formula & case & method & remark & shift in electron barrier height (positive if the EWF increases) [eV] \\
\hline
F_O substitution in the Ru(0001)/amorphous SiO2/Ru(0001) sandwich containing 1.1 extra O per nm² & mixed Ru/Si site (1 Ru, 1 Si), 2.4 Å from the electrode's outermost plane at interface 1, 10.5×10¹³ cm⁻² & LAK & one site in one model; only its sign was checked against measurements & -0.47 \\
V_O defect in the W(110)–m-HfO2(010)–W(110) sandwich & mixed Hf/W site (1 Hf, 2 W), 1.7 Å from the electrode's outermost plane at interface 1, 9.4×10¹³ cm⁻² & hybrid DFT (HSE06) & one site in one model; only its sign was checked against measurements & 0.00 \\
C on the O site of o-Hf0.5Zr0.5O2 sandwiched between TiN(111) electrodes having 5.6 more O per nm² & mixed Ti/Zr site (3 Ti, 1 Zr), 1.4 Å from the electrode's outermost plane at interface 2, 6.3×10¹³ cm⁻² & DFT (r2SCAN) & one site in one model; the oxide holds a little charge at the Fermi level; only its sign was checked against measurements & 0.11 \\
Si in place of Al in the a-Al2O3 stack between TiN(001) electrodes, with an added 5.2 O/nm² & mixed N/O site (1 N, 5 O), 2.2 Å from the electrode's outermost plane at interface 1, 8.6×10¹³ cm⁻² & hybrid DFT (HSE06) & one site in one model; only its sign was checked against measurements & -0.18 \\